Simulation summary

With r2SCAN, we obtain for HfAu4Zn2 (space group R-3m) a formation enthalpy of -0.3 eV per atom.
Calculations on La2Ag3InGa4 (space group P-4m2) with r2SCAN yield a formation enthalpy of -0.5 eV per atom.
Calculations on Cr1 Mn1 P1 (space group P-62m, no. 189) with r2SCAN yield a formation enthalpy of -0.5 eV per atom.
With r2SCAN, we obtain for Li2 O6 Pb1 Te1 (space group R3, no. 146) a formation enthalpy of -1.5 eV per atom.
With r2SCAN, we obtain for Al3 Pt1 Zr2 (space group R-3m, no. 166) a formation enthalpy of -0.9 eV per atom.
With r2SCAN+U, we obtain for ordered Ba₀.₅Ca₀.₅CoF₄ (space group P-1, no. 2) a formation enthalpy of -3.2 eV per atom.
Calculations on Ge1 Se2 Y4 (space group Cmcm, no. 63) with r2SCAN+rVV10 yield a formation enthalpy of -1.5 eV per atom.
With r2SCAN, we obtain for SrTiNiAs2 (space group I-4m2) a formation enthalpy of -1.0 eV per atom.
With r2SCAN, we obtain for Ba1 Bi1 O6 Sr1 Y1 (space group F-43m, no. 216) a formation enthalpy of -2.6 eV per atom.
Calculations on Br2 S2 U1 (space group C2/m, no. 12) with r2SCAN+rVV10 yield a formation enthalpy of -1.4 eV per atom.
With r2SCAN, we obtain for As3 Ga1 Pd4 Sr2 (space group P-4m2, no. 115) a formation enthalpy of -0.8 eV per atom.
With r2SCAN+rVV10, we obtain for La8SiBi5 (space group I-4) a formation enthalpy of -1.1 eV per atom.
With r2SCAN+rVV10, we obtain for As1 Au1 Ge1 Sn1 (space group R3m, no. 160) a formation enthalpy of 0.0 eV per atom.
Calculations on Hf1 Sc2 Zn1 (space group P4/mmm, no. 123) with r2SCAN yield a formation enthalpy of -0.2 eV per atom.
With r2SCAN+rVV10, we obtain for NaHoSe2 (space group R-3m) a formation enthalpy of -2.0 eV per atom.
Calculations on BaBi2O4 (space group R-3m) with r2SCAN+rVV10 yield a formation enthalpy of -1.8 eV per atom.